Calculated properties

TaMo5HTe6I2 (P31, No. 144)
functional: r²SCAN
ρ_calc: 7.21 g/cm^3
E_hull (compound itself excluded from the hull): 33 meV/atom
cohesive energy per atom: 3.97 eV atom⁻¹

bixbyite Ga2O3
functional: r²SCAN
ρ_calc: 6.26 g/cm^3
E_hull (compound itself excluded from the hull): 34 meV/atom
cohesive energy per atom: 4.89 eV atom⁻¹
measured: Ga2O3 (C2/m): cohesive energy 4.94 eV per atom (heats of formation); Ga2O3 (corundum, R-3c): density 6.44 g/cm³ (calculated from unit cell)

Co2Pt9 (P-3m1, No. 164)
functional: r²SCAN
ρ_calc: 19.26 g/cm^3
E_hull (compound itself excluded from the hull): 58 meV/atom
cohesive energy per atom: 5.56 eV atom⁻¹
density of states at the Fermi energy: 1.19 per eV per atom

Tl(OH)F2 (C2, No. 5)
functional: r²SCAN+rVV10
ρ_calc: 7.02 g/cm^3
cohesive energy per atom: 3.35 eV atom⁻¹

TaN (Amm2)
functional: r²SCAN
ρ_calc: 14.70 g/cm^3
E_hull (compound itself excluded from the hull): 26 meV/atom
cohesive energy per atom: 7.70 eV atom⁻¹
density of states at the Fermi energy: 0.04 per eV per atom
measured: TaN (hexagonal, P-62m): cohesive energy 7.8 eV per atom (atomization enthalpy at 298 K, thermochemical cycle); TaN (ε, hexagonal B35): density 14.3 g/cm³

TaSbO5 (Cc)
functional: r²SCAN
ρ_calc: 7.72 g/cm^3
E_hull (compound itself excluded from the hull): -18 meV/atom
cohesive energy per atom: 5.80 eV atom⁻¹

LiMgMnIn14As16 (Fmm2, No. 42)
functional: r²SCAN+rVV10
ρ_calc: 5.38 g/cm^3
E_hull (compound itself excluded from the hull): 40 meV/atom
cohesive energy per atom: 3.19 eV atom⁻¹
density of states at the Fermi energy: 0.11 per eV per atom

YCu3Al4O12 (Im-3, No. 204)
functional: r²SCAN
ρ_calc: 5.36 g/cm^3
E_hull (compound itself excluded from the hull): 2 meV/atom
cohesive energy per atom: 5.61 eV atom⁻¹

PbLa3Sb4S12 (P1, No. 1)
functional: r²SCAN+rVV10
ρ_calc: 5.05 g/cm^3
E_hull (compound itself excluded from the hull): 64 meV/atom
cohesive energy per atom: 4.33 eV atom⁻¹
density of states at the Fermi energy: 0.33 per eV per atom

TiTaN3 (R-3, No. 148)
functional: r²SCAN
ρ_calc: 8.16 g/cm^3
E_hull (compound itself excluded from the hull): 145 meV/atom
cohesive energy per atom: 6.73 eV atom⁻¹

AgZn23O24 (C2/m, No. 12)
functional: r²SCANh
ρ_calc: 7.07 g/cm^3
E_hull (compound itself excluded from the hull): 117 meV/atom

Ta3Ag2 (C2/m, No. 12)
functional: r²SCAN
ρ_calc: 14.16 g/cm^3
cohesive energy per atom: 5.86 eV atom⁻¹
density of states at the Fermi energy: 0.787 per eV per atom

Li6Nb5WOF35 (P1, No. 1)
functional: optB86b-vdW
ρ_calc: 3.85 g/cm^3
E_hull (compound itself excluded from the hull): 64 meV/atom

BaCoGeO4 (P63)
functional: r²SCAN+U
ρ_calc: 5.00 g/cm^3

Mg3Mn4ScTi4O16 (P2/m, No. 10)
functional: r²SCAN
ρ_calc: 4.17 g/cm^3
cohesive energy per atom: 6.00 eV atom⁻¹

Cd2SnGeN4 (I-4)
functional: r²SCAN+rVV10
ρ_calc: 6.92 g/cm^3
cohesive energy per atom: 3.71 eV atom⁻¹

Ag2ZnBr4 (Fd-3m)
functional: r²SCAN
ρ_calc: 5.36 g/cm^3
E_hull (compound itself excluded from the hull): 22 meV/atom
cohesive energy per atom: 2.47 eV atom⁻¹

Hf3GeO8 (I-42m)
functional: r²SCAN
ρ_calc: 9.45 g/cm^3
E_hull (compound itself excluded from the hull): 14 meV/atom
cohesive energy per atom: 7.12 eV atom⁻¹

BaCuInS3 (Cmcm, No. 63)
functional: r²SCAN
ρ_calc: 5.13 g/cm^3
E_hull (compound itself excluded from the hull): 46 meV/atom
cohesive energy per atom: 4.07 eV atom⁻¹

Zn15Hf16GeO48 (R3, No. 146)
functional: r²SCAN
ρ_calc: 8.34 g/cm^3
E_hull (compound itself excluded from the hull): 96 meV/atom
cohesive energy per atom: 6.14 eV atom⁻¹

ScTi5N4 (C2/m, No. 12)
functional: r²SCAN
ρ_calc: 4.78 g/cm^3
E_hull (compound itself excluded from the hull): 31 meV/atom
cohesive energy per atom: 6.34 eV atom⁻¹
density of states at the Fermi energy: 0.42 per eV per atom

Hf3TeS (P4/nmm, No. 129)
functional: r²SCAN+D4
ρ_calc: 10.64 g/cm^3
density of states at the Fermi energy: 0.379 per eV per atom

BeV2O6 (C2, No. 5)
functional: r²SCAN+U
ρ_calc: 2.74 g/cm^3
E_hull (compound itself excluded from the hull): 0 meV/atom

CsBaTa3Ru8In2Sn5 (Pmm2)
functional: r²SCAN+rVV10
ρ_calc: 8.86 g/cm^3
E_hull (compound itself excluded from the hull): 80 meV/atom
cohesive energy per atom: 5.55 eV atom⁻¹
density of states at the Fermi energy: 0.22 per eV per atom

Si2BC2P (Cmc21, No. 36)
functional: r²SCAN+rVV10
ρ_calc: 3.14 g/cm^3
E_hull (compound itself excluded from the hull): 185 meV/atom
cohesive energy per atom: 6.01 eV atom⁻¹

Zr2Ni3Ga (P63/mmc, No. 194)
functional: PBEsol
ρ_calc: 8.38 g/cm^3
E_hull (compound itself excluded from the hull): 42 meV/atom
density of states at the Fermi energy: 0.80 per eV per atom

LiCdAlP2 (I212121)
functional: r²SCAN
ρ_calc: 3.57 g/cm^3
E_hull (compound itself excluded from the hull): 42 meV/atom
cohesive energy per atom: 3.20 eV atom⁻¹

TiAl4C4 (P-3m1, No. 164)
functional: r²SCAN
ρ_calc: 3.38 g/cm^3
E_hull (compound itself excluded from the hull): 64 meV/atom
cohesive energy per atom: 5.83 eV atom⁻¹
density of states at the Fermi energy: 0.16 per eV per atom

Ca2Ir (Fd-3m, No. 227)
functional: r²SCAN+rVV10
ρ_calc: 4.75 g/cm^3
E_hull (compound itself excluded from the hull): 331 meV/atom
cohesive energy per atom: 4.01 eV atom⁻¹
density of states at the Fermi energy: 0.24 per eV per atom

Ru2HfSi (Fm-3m, No. 225)
functional: r²SCAN
ρ_calc: 11.72 g/cm^3
E_hull (compound itself excluded from the hull): -88 meV/atom
cohesive energy per atom: 6.78 eV atom⁻¹

RbSr2CmSn12O16 (P3, No. 143)
functional: r²SCAN
ρ_calc: 6.01 g/cm^3
E_hull (compound itself excluded from the hull): 70 meV/atom
cohesive energy per atom: 4.68 eV atom⁻¹

NbPdTe5 (Pmma)
functional: r²SCAN+rVV10
ρ_calc: 6.77 g/cm^3
E_hull (compound itself excluded from the hull): 20 meV/atom
cohesive energy per atom: 3.78 eV atom⁻¹
density of states at the Fermi energy: 0.24 per eV per atom